Calculated properties

SrSO3 (P21/m, no. 11) by HSE06@PBE → calculated band gap 5.93 eV
InGaPSb (Pmm2, no. 25), on the lattice of InGaAsSb by HSE06+D3(BJ) (remark: doubtful: the step to a band edge, which was taken from another method's bands, may not hold here) → calculated band gap 0.00 eV
AlCNi3 (Pm-3m, no. 221), +4.5% uniaxial strain along [110], other dimensions held by rev-vdW-DF2 → calculated band gap 0.00 eV
SiGe3 (P-4m2, no. 115) by DFT-HSE06 → calculated band gap 0.93 eV
SnSiO4 (Cmmm, no. 65), -1.2% biaxial strain in the (010) plane by GW (G₀W₀@PBE) → calculated band gap 4.58 eV
HfNb4C5 (R-3m, no. 166) by DFT-PBE → calculated band gap 0.00 eV
PtNiSi2 (Pmn21, no. 31), +0.8% biaxial strain in the (100) plane by revPBE → calculated band gap 0.00 eV
In2Ga2SeTe3 (Fmm2, no. 42) by BLYP (remark: doubtful: so small a gap may close between the k-points) → calculated band gap 0.02 eV
Ta2Mo (P-3m1, no. 164), on the lattice of W2Mo by DFT-PBE → calculated band gap 0.00 eV
Ni3Fe (Pmmn, no. 59) by BLYP → calculated band gap 0.00 eV
FePd2Pt (Fmmm), spins alternating (100) planes by DFT-r2SCAN → calculated band gap 0.00 eV
LiPt4Au2Cd (Pmmm) by WC → calculated band gap 0.00 eV
Ni2Ge (Pnma, no. 62), -0.75% biaxial strain in the (001) plane by DFT-PBE → calculated band gap 0.00 eV
HgMg3S4 (Pm, no. 6), at 4.5 GPa by HSE06@PBE → calculated band gap 2.98 eV
AgScSe2 (I41/amd, no. 141) by DFT (LDA) → calculated band gap 0.21 eV
SiGeP2O (P21, no. 4), +1% biaxial strain in the (010) plane by DFT-PBEsol → calculated band gap 1.08 eV